Simulation summary

[DFT-LDA] Pb₇S₂Se₂Te₃ [C2/m, no. 12] (remark: doubtful: the gap is so narrow that the bands may be crossed or inverted): calculated smallest direct gap = 0.138 eV
[TM] copper tantalum nitride [I4₁/amd, no. 141]: calculated smallest direct gap = 0.920 eV
[rVV10] Sn₂HfO₆ [R3̄, no. 148], at 2 gigapascals: calculated smallest direct gap = 1.776 eV
[DFT-LDA] zinc-blende ZnS [F-43m], +1% uniaxial strain along [110]: calculated smallest direct gap = 2.114 eV [experiment: unstrained ZnS (sphalerite, F-43m): band gap 3.6 eV]
[HSE06 hybrid DFT] W₂InScO₈ [P3̄m1, no. 164], at 6 gigapascals: calculated smallest direct gap = 3.463 eV
[HSE06 hybrid DFT] Pb₄SeTe₃ [Pmmm, no. 47]: calculated smallest direct gap = 0.759 eV
[HSE03] SnYRbBr₆ [P312, no. 149], lattice parameters set to RbScSnBr₆ values: calculated smallest direct gap = 4.127 eV
[r2SCAN+D3(BJ)] SbNS₂F₆ [C2/m, no. 12], at 3 gigapascals: calculated smallest direct gap = 2.588 eV